formula	system	functional	remark	result
bare β-Mo2N(001)	reaction Hf(NMe2)4 → C8H23HfN4* + H* (by C-H scission, on the surface's metal atoms; Hf(NMe2)4 = tetrakis(dimethylamido)hafnium), 1.44 nm² cell	r2SCAN+rVV10	r2SCAN+rVV10's magnetism here may be an artefact; the slab has a lower form	QTAIM charge of the reacting Mo atom at the transition state 1.03 e; QTAIM charge of the reacting C atom at the transition state 0.16 e; QTAIM charge of the reacting H atom at the transition state -0.18 e
bare Mo(110)	reaction C3H10NSi* → CH3* + C2H7NSi* at a full inhibitor layer of hexamethyldisilazane (bound by SiMe3(NHSiMe3) → SiC3H10N* + SiC3H9*; 1.3 per nm²), 1.54 nm² cell	r2SCAN+rVV10	-	QTAIM charge of the reacting Mo atom at the transition state 0.07 e; QTAIM charge of the reacting Si atom at the transition state 2.56 e; QTAIM charge of the reacting C atom at the transition state -0.71 e
β-Si3N4(0001) with 6.0 OH and 6.0 NH per nm², carrying the product of O-H* + Mo(NtBu)2(NMe2)2 → O-Mo(NtBu)2(NMe2)* + HNMe2	reaction Mo(NtBu)2(NMe2)* + H2 → MoH(NtBu)2* + HNMe2, 1.50 nm² cell	r2SCAN+rVV10	the precursor's own reaction is doubtful; the reference surface relaxed to a lower form; the slab has a lower form	QTAIM charge of the reacting Mo atom at the transition state 2.29 e; QTAIM charge of the reacting N atom at the transition state -1.19 e
a-WO3 (4.1 OH nm⁻²), modelling the native oxide of tungsten, bearing the surface product of O-H* + MoOCl4 → O-MoOCl3* + HCl	reaction MoOCl3* + H2 → MoHOCl2* + HCl, 1.46 nm² cell	r2SCAN+rVV10	one patch of a glass that a learned potential made; the precursor's own reaction is doubtful; the reference surface relaxed to a lower form	QTAIM charge of the reacting Mo atom at the transition state 2.44 e; QTAIM charge of the reacting Cl atom at the transition state -0.36 e
hexagonal La2O3(0001) surface with a hydroxyl density of 10.0 OH/nm²	reaction O-H* + MoO2Cl2 → O-MoOCl2(OH)*, 1.20 nm² cell	r2SCAN+rVV10	other bonds change too; the saddle may be that of another motion; the slab has a lower form; the surface has many forms, and lower ones may exist	QTAIM charge of the reacting Mo atom at the transition state 2.69 e
clean TiN(100)	reaction Mo(CO)6 → Mo(CO)5* + CO* at a full inhibitor layer of iodoethane (bound by EtI → C2H5* + I*; 1.7 per nm²), 1.78 nm² cell	r2SCAN+rVV10	the inhibitors move aside, over an unknown barrier	QTAIM charge of the reacting Mo atom at the transition state 1.41 e; QTAIM charge of the reacting C atom at the transition state 0.75 e
bare W(110)	reaction Mo(CO)6 → Mo(CO)5* + CO* at a full inhibitor layer of (dimethylamino)dimethyl(octyl)silane (bound by SiMe2(nOct)(NMe2) → SiC11H26N* + CH3*; 1.3 per nm²), 1.48 nm² cell	r2SCAN+rVV10	the inhibitors move aside, over an unknown barrier	QTAIM charge of the reacting Mo atom at the transition state 1.36 e; QTAIM charge of the reacting C atom at the transition state -0.06 e
amorphous MoO3 with 4.1 OH per nm² (a model of molybdenum's native oxide), carrying the product of MoOCl4 → MoOCl3* + Cl*	reaction MoOCl3* + H2 → MoHCl3(OH)*, 1.46 nm² cell	r2SCAN+rVV10	one patch of a glass that a learned potential made; the precursor's own reaction is doubtful	QTAIM charge of the reacting Mo atom at the transition state 2.44 e; QTAIM charge of the reacting O atom at the transition state -0.78 e